Task: estimate the DFT (r2SCAN) result for BeZn3Te2S2 (space group C2).
Answer: average electron effective mass 0.18 mₑ

Q: What does DFT (PBEsol) give for SrGeAs2O8 (space group C2/m)?
A: The average electron effective mass is 0.44 mₑ.

Task: estimate the DFT (r2SCAN) result for K6OTe2 (space group Fm-3m).
Answer: average electron effective mass 0.34 mₑ

Q: What does SOGGA give for CaGa2Bi2O7 (space group R32)?
A: The average electron effective mass is 0.90 mₑ.

Task: estimate the DFT (r2SCAN) result for Ga2AlBAs4 (space group R3m).
Answer: average electron effective mass 0.11 mₑ

Q: What does DFT (r2SCAN) give for LaGe2NbO8 (space group I-4) (remark: doubtful)?
A: The average electron effective mass is 1.95 mₑ.

Task: estimate the DFT (PBEsol) result for ordered Ta0.5Nb2.5N5 (space group Cm).
Answer: average electron effective mass 0.37 mₑ

Task: estimate the r2SCAN+D3(BJ)-ATM result for ordered GaAs0.8Sb0.2 (space group I-4m2).
Answer: average electron effective mass 0.05 mₑ

Task: estimate the DFT (r2SCAN) result for zinc cyanamide (ZnCN2) (space group R-3m).
Answer: average electron effective mass 0.67 mₑ

Task: estimate the rVV10 result for Al3GaS4F4 (space group P3m1).
Answer: average electron effective mass 0.34 mₑ

Q: What does DFT (r2SCAN) give for Ag2ZnGeSe3S (space group Cm)?
A: The average electron effective mass is 0.09 mₑ.

Q: What does hybrid DFT (HSE06) give for rubidium hexafluoroiridate(V) (RbIrF6) (space group R-3m) (remark: doubtful)?
A: The average electron effective mass is 7.15 mₑ.